First-principles data

At the HISS level, AlCMo₃N (space group #164) shows a computed Eg of 0.00 eV.
According to r2SCAN, AgRu₃Ti₄ (space group #47) (on the lattice of Ti4Ru3Cu) has an electronic density of states near the Fermi level (within about 0.2 eV) of 0.644 states/eV per atom.